Formula, Case, Functional, Remark, "Minimum one-hop energy barrier, proton to another O atom, q = +1 [eV]"
interstitial H in amorphous In-Ga-Sn oxide (In:Ga:Sn = 4:1:1), mean over 7 sites with 3 In around the hydroxyl's O, HSE, a learned potential made the glass; not checked against measurements, 0.83